Calculated properties

At the HSE06 on r2SCAN geometries level, an O atom (bonded to 1 Ga and 2 Zn at 1.88 to 2.02 Å) in melt-quenched amorphous InGaZnO4 (quench rate 3 K/ps) (pristine structure from quench run 7) (remark: such values missed their lab check; a learned potential made the glass) shows a ¹⁷O quadrupole coupling constant (C_Q) of -4.46 MHz.